Computed values

compound  symmetry  case  theory  remark  net spin on the atom (in its Voronoi cell) [electrons]
monoclinic HfO2  P2_1/c, no. 14  Cu at an interstitial site neighboring N incorporated on the O sublattice, charge +1, spin 1/2, on the O site with 3 Hf at a mean 2.08 Å, about C1 symmetry, nucleus: Hf with 6 O at 2.03 to 2.31 Å and 1 N at 2.09 Å, 3.19 Å from the atom with the most spin  r²SCAN on HSE06 geometries  -  0.006
4H-SiC  -  Ta at an interstitial site, 4H polytype, charge +2, spin 1/2, about Cs symmetry, nucleus: Si with 4 C at 1.84 to 2.01 Å and 1 Ta at 2.51 Å, 2.51 Å from the atom with the most spin, mean of 2 alike  r²SCAN on HSE06 geometries  -  0.035
monoclinic ZrO2  -  Sc incorporated on the Zr sublattice neighboring La incorporated on the Zr sublattice, charge -1, spin 1/2, about C1 symmetry, nucleus: Sc with 7 O at 2.03 to 2.66 Å, part of the defect, 2.04 Å from the atom with the most spin  DD-PBE0 on HSE06 geometries  this charge is never the stable one  -0.011
diamond cubic Si  -  Te at a substitutional site neighboring Au at a substitutional site, charge 0, spin 1/2, about Cs symmetry, nucleus: Te with 3 Si at 2.56 to 2.57 Å and 1 Au at 2.75 Å, part of the defect, 2.75 Å from the atom with the most spin  PBEsol on HSE06 geometries  -  0.010